Q: What does r²SCAN+rVV10 give for C₁₆H₁₄ClNO₄ (space group P1̄, no. 2)?
A: The magnitude of the Cl quadrupole coupling constant is 70.0 MHz and the highest ν_NQR(Cl) is 35.4 MHz.